PbHg₄S₃Se₂ in No. 12 | PET-OMAD-S (machine-learned potential) | frequency of the lowest Γ-point optical mode (negative values denote imaginary frequencies): -68.29 1/cm
ZrS₅ in No. 63 | MACE-MPA-0+D3(BJ) (machine-learned potential) | V/N: 23 Å³/atom